Calculated properties

NH2 at Al-terminated ZrAl3(110) (D0₂₃ phase)
functional: rev-vdW-DF2
shortest bond from adsorbate N to surface Al: 1.99 Å
N-H bond length within the adsorbate: 1.03 Å

N(CH3)3* on Al-terminated Ni2Al3(10-11)
functional: rev-vdW-DF2
shortest bond from adsorbate N to surface Al: 2.22 Å
longest C-N bond length within the adsorbate: 1.49 Å